rev-vdW-DF2 predicts that ordered W0.25Mo0.75Te2 (P-6m2) has a theoretical band gap of 0.7 eV.